Computed values

[r2SCAN+rVV10] C12H16Br2MnN8 (C2/c, No. 15): total magnetic moment per atom = 0.13 μ_B/atom
[r²SCAN] Ti2Mn2Sn (Cmmm, No. 65): total magnetic moment per atom = 0.82 μ_B/atom